DFT results

[DFT (r2SCAN)] Lu7Ni2Te2 [Imm2]: modulus of rigidity (G) = 37 GPa, E = 93 GPa